{"formula": "Sn2As2Te5", "sg": "P-3m1", "case": "P-3m1 order with 14% unlike pairs", "xc": "r2SCAN+rVV10", "DOS within ~0.4 eV of EF [states/eV per atom]": 0.231, "total energy minus that of the P-3m1 configuration in which 29% of pairs are unlike [meV per atom]": 1.712}
{"formula": "TaW4MoN6", "sg": "P-6m2, no. 187", "xc": "PBEsol", "DOS within ~0.4 eV of EF [states/eV per atom]": 0.472}